atomic zinc adsorbed on cobalt (0001) was studied in rev-vdW-DF2 (remark: this method missed its lab check), where its adsorption energy, with more negative values meaning stronger binding equals -1.39 eV and its formation energy relative to the Zn bulk phase equals -0.29 eV. CHCCHCHCCH/Mo(111) was studied in r²SCAN+rVV10//rev-vdW-DF2 (remark: the same calculation in rev-vdW-DF2 missed its lab check), where its adsorption energy, with more negative values meaning stronger binding equals -7.89 eV and its reaction energy of formation from gaseous CH4 and gaseous H2 equals 4.71 eV. Within rev-vdW-DF2, adsorbed CH3CH(CH3)NCCH2 on Al/Ni-terminated NiAl(110) (remark: this method missed its lab check) is found to have an adsorption energy, with more negative values meaning stronger binding of -1.86 eV and a formation energy E_f with respect to gaseous CH4, NH3 and H2 of 4.30 eV. Pt(acac)2 adsorbed on Si-terminated PtSi(011) (axes b < a < c) (acac: acetylacetonate) was studied in r²SCAN+rVV10//rev-vdW-DF2 (remark: the same calculation in rev-vdW-DF2 missed its lab check), where its adsorption energy, with more negative values meaning stronger binding equals -2.62 eV and its formation energy relative to Pt(s), CH4(g), H2O(g) and H2(g) equals 11.13 eV. Within RPBE-D3//r²SCAN+rVV10, O3 on a fluorinated bixbyite In2O3(111) slab with 3.4 F in bridging sites per nm² (molecularly adsorbed at 0.56 per nm²) (remark: not checked against measurements) is found to have an Ead (negative values indicate attraction to the surface) of -0.43 eV. acetic acid adsorbed on Si(100)-(2×1), with one H on each dimer atom (molecularly adsorbed at 0.85 per nm²) was studied in RPBE-D3//r²SCAN+rVV10 (remark: not checked against measurements; at best metastable, as a reacted form is lower in r2SCAN+rVV10), where its Ead (negative values indicate attraction to the surface) equals -0.26 eV. Hf(MeCp)2Me(OMe) adsorbed on amorphous SiO2 with 4.1 F per nm² (coverage 0.69 per nm², intact) was studied in r²SCAN+rVV10 (remark: not checked against measurements; partly dissociated, with a bond stretched by over 18%; one small patch, and a learned potential made the glass; the surface is metastable, as it has a lower form), where its Ead (negative values indicate attraction to the surface) equals -0.87 eV. acetylacetone (enol) adsorbed on 4H-SiC(0001), with one H on each top Si atom (coverage 1.02 per nm², intact) was studied in ωB97M-V//r²SCAN+rVV10 (remark: not checked against measurements), where its Ead (negative values indicate attraction to the surface) equals -0.52 eV. Within optB88-vdW//rev-vdW-DF2, CH2CO on δ-Ni2Si(100), Ni-terminated, in the b < a < c axis setting (remark: the same calculation in rev-vdW-DF2 missed its lab check) is found to have an adsorption energy, with more negative values meaning stronger binding of -1.34 eV and a formation energy E_f with respect to gaseous CH4, H2O and H2 of 2.44 eV. Within ωB97M-V//r²SCAN+rVV10, HfCl4 adsorbed on hydroxylated MgO(111), with 13.1 bridging OH per nm² (molecularly adsorbed at 1.09 per nm²) (remark: not checked against measurements) is found to have an Ead (negative values indicate attraction to the surface) of -2.65 eV. Within rev-vdW-DF2, AsH3 adsorbate on the clean (110) surface of tungsten (molecularly adsorbed at 0.88 per nm²) (remark: the same calculation in r2SCAN+rVV10 missed its lab check; at best metastable, as a reacted form is lower in r2SCAN+rVV10) is found to have an Ead (negative values indicate attraction to the surface) of -1.08 eV. Within HSE06-D3//r²SCAN+rVV10, H2S on OH/H-terminated AlN(10-10), one OH per top Al and one H per top N (molecularly adsorbed at 1.08 per nm²) (remark: not checked against measurements; the surface is metastable, as it has a lower form) is found to have an Ead (negative values indicate attraction to the surface) of -0.42 eV. Within r²SCAN+rVV10, COF2 adsorbate on the clean (111) surface of copper (molecularly adsorbed at 1.14 per nm²) (remark: this method missed its lab check) is found to have an Ead (negative values indicate attraction to the surface) of -0.26 eV. Within HSE06-D3//r²SCAN+rVV10, ZnEt2 adsorbed on bare In0.5Ga0.5As(110) (coverage 0.51 per nm², intact) (remark: the same calculation in r2SCAN+rVV10 missed its lab check; the alloy is an ordered stand-in) is found to have an Ead (negative values indicate attraction to the surface) of -1.32 eV. adsorbed O2 on N/Ti-terminated TiN(100) was studied in optB88-vdW//rev-vdW-DF2 (remark: the same calculation in rev-vdW-DF2 missed its lab check), where its adsorption energy, with more negative values meaning stronger binding equals -3.20 eV and its reaction energy of formation from gaseous H2O and gaseous H2 equals 1.57 eV. Within rev-vdW-DF2//r²SCAN+rVV10, H2S adsorbed on fluorinated monoclinic ZrO2(001) with 7.5 bridging F per nm² (molecularly adsorbed at 0.93 per nm²) (remark: not checked against measurements) is found to have an Ead (negative values indicate attraction to the surface) of -0.77 eV. Within rev-vdW-DF2//r²SCAN+rVV10, AlCl3(ads) on bare monoclinic-phase HfO2(-111) (molecularly adsorbed at 0.76 per nm²) (remark: not checked against measurements; counts from the monomer, though the vapour can be largely dimers) is found to have an Ead (negative values indicate attraction to the surface) of -3.15 eV. Within RPBE-D3//r²SCAN+rVV10, benzene adsorbed on amorphous Si3N4 with 4.3 NH2 and 4.3 NH per nm² (molecularly adsorbed at 0.86 per nm²) (remark: not checked against measurements; one small patch, and a learned potential made the glass; the surface is metastable, as it has a lower form) is found to have an Ead (negative values indicate attraction to the surface) of -0.56 eV. Within r²SCAN+rVV10//rev-vdW-DF2, CH3CH(CH3)CH3 adsorbed on Al-terminated γ-TiAl(110) (remark: the same calculation in rev-vdW-DF2 missed its lab check; the slab's lower magnetic state isn't used) is found to have an adsorption energy, with more negative values meaning stronger binding of -0.31 eV and a reaction energy of formation from gaseous CH4 and gaseous H2 of 1.84 eV. EtOH adsorbed on fluorinated bixbyite Y2O3(111), with 3.1 bridging F per nm² (molecularly adsorbed at 0.52 per nm²) was studied in RPBE-D3//r²SCAN+rVV10 (remark: not checked against measurements), where its Ead (negative values indicate attraction to the surface) equals -1.14 eV. GaMe3 adsorbed on fluorinated α-Al2O3(0001), with 15.3 bridging F per nm² (molecularly adsorbed at 0.73 per nm²) was studied in RPBE-D3//r²SCAN+rVV10 (remark: not checked against measurements), where its Ead (negative values indicate attraction to the surface) equals -0.40 eV. Mo(CO)6 on clean anatase TiO2(101) (molecularly adsorbed at 0.86 per nm²) was studied in r²SCAN+rVV10 (remark: not checked against measurements), where its Ead (negative values indicate attraction to the surface) equals -0.88 eV. Within optB88-vdW//rev-vdW-DF2, CH3 adsorbed on Si-terminated C49-TiSi2(021) (axes a < c < b) (remark: the same calculation in rev-vdW-DF2 missed its lab check) is found to have an adsorption energy, with more negative values meaning stronger binding of -2.64 eV and a reaction energy of formation from gaseous CH4 and gaseous H2 of -0.23 eV. Within r²SCAN+rVV10//rev-vdW-DF2, CH3 adsorbed on (10-11)-oriented ε-TaN terminated by nitrogen atoms (remark: the same calculation in rev-vdW-DF2 missed its lab check) is found to have an adsorption energy, with more negative values meaning stronger binding of -2.74 eV and a reaction energy of formation from gaseous CH4 and gaseous H2 of -0.39 eV. Within optB88-vdW//rev-vdW-DF2, CH3NC(CH3)NCH2 adsorbed on Ni(111) (remark: the same calculation in rev-vdW-DF2 missed its lab check) is found to have an adsorption energy, with more negative values meaning stronger binding of -2.60 eV and a formation energy E_f with respect to gaseous CH4, NH3 and H2 of 3.43 eV. atomic Cl adsorbed on bare zinc-blende ZnS(110) (coverage 0.82 per nm²) was studied in RPBE-D3//r²SCAN+rVV10 (remark: the same calculation in r2SCAN+rVV10 missed its lab check; the gap nearly closes, so it's sensitive to the cell and method), where its Ead (negative values indicate attraction to the surface) equals -1.37 eV and its ΔE_ads relative to ½ Cl2(g) equals -0.08 eV. RuF4/Ru(0001) was studied in r²SCAN+rVV10//rev-vdW-DF2 (remark: the same calculation in rev-vdW-DF2 missed its lab check; some starts fell apart, so it may be short-lived), where its adsorption energy, with more negative values meaning stronger binding equals -4.28 eV and its energy of formation from Ru(s), HF(g) and H2(g) equals -0.71 eV. ZrCl4 adsorbate on a bare germanium (100) substrate, p(2×2) buckled-dimer surface (molecularly adsorbed at 0.78 per nm²) was studied in RPA@PBEsol//r²SCAN+rVV10 (remark: not checked against measurements), where its Ead (negative values indicate attraction to the surface) equals -1.15 eV. Within ωB97M-V//r²SCAN+rVV10, adsorbed TiCl4 on an isolated S-deficient MoS2 monolayer, one out of every 16 upper-face S atoms being absent (molecularly adsorbed at 0.72 per nm²) (remark: not checked against measurements) is found to have an Ead (negative values indicate attraction to the surface) of -0.59 eV. Within rev-vdW-DF2, CH3 adsorbed on the C-precovered (9.5 nm⁻²), Al/Sc-terminated Al3Sc(111) surface (lateral cell area: 1.16 nm²) (remark: this method missed its lab check on clean surfaces; the surface itself rearranges; the layer rearranges into a lower form than its reference; an adsorbed state may be short-lived; may include a further rebuilding of the surface) is found to have an adsorption energy, with more negative values meaning stronger binding of -2.21 eV and an adsorption energy difference from the bare surface (positive if weaker) of -0.04 eV. SiH4 adsorbed on hydroxylated rutile SnO2(110), with 4.7 terminal OH and 4.7 bridging OH per nm² (coverage 0.78 per nm², intact) was studied in ωB97M-V//r²SCAN+rVV10 (remark: not checked against measurements; depends on the slab's thickness), where its Ead (negative values indicate attraction to the surface) equals -0.27 eV. Within RPBE//rev-vdW-DF2, adsorbed AlH2(CH2CHCH2) on Al/Co-terminated CoAl(110) (remark: the same calculation in rev-vdW-DF2 missed its lab check; some starts fell apart, so it may be short-lived) is found to have an adsorption energy, with more negative values meaning stronger binding of -2.78 eV and an energy of formation from Al(s), CH4(g) and H2(g) of 1.57 eV.